Simulation summary

## CsVS₃, thin film exposing the (100) face, roughly 10 angstroms thick, using the ordered phase's crystallographic axes, outermost sulfur atoms replaced by selenium
LDA results
electron affinity (EA): 4.29 eV

## Hf₃N₄ (C2/m), (001) surface, 10.8-Å-thick slab
r2SCAN+rVV10 results
electron affinity (EA): 3.48 eV

## RbLaS2 (R-3m), (11-20) surface, 8.5 Å film
PBEsol results
electron affinity (EA): 1.82 eV

## InBiTe₂ (R3m), (112̄0) surface, 11.0-Å-thick slab
PBEsol results
electron affinity (EA): 3.93 eV